| Compound | Symmetry | Theory | ΔEf [eV atom⁻¹] |
|---|---|---|---|
| Al2 C2 Ti1 V3 | P3m1, trigonal | r²SCAN | -0.6 |
| Al2 La1 Y4 | R-3m, rhombohedral | r²SCAN | -0.2 |
| As1 Pd5 Pt1 | P4/mmm, tetragonal | r²SCAN | -0.2 |
| VPd6Cu5 | Cmmm | r²SCAN | -0.2 |
| C12H17NO4 | C2/c, monoclinic | r2SCAN+rVV10 | -0.3 |
| Ag1 Cs2 F6 Sc1 | Fm-3m, cubic | r²SCAN | -3.2 |
| La1 Ru1 Zn4 | Pmma, orthorhombic | r²SCAN | -0.3 |
| Ag2 Ca2 Si1 | C2/c, monoclinic | r²SCAN | -0.3 |
| Ca2 Ga2 Pd3 | C2/m, monoclinic | r²SCAN | -0.7 |
| ordered Sr0.5Ca0.5Sn3 | P-6m2, hexagonal | r²SCAN | -0.3 |
| Au1 Ca1 Pt1 Sr1 | Amm2, orthorhombic | r²SCAN | -0.9 |
| B2 Rh5 Sb1 Y2 | P4/mbm, tetragonal | r²SCAN | -0.8 |